GaIn3Te2Se2 (P3m1) was studied in PBE+D3(BJ), where its length of lattice vector a equals 4.115 Å and its c equals 16.94 Å.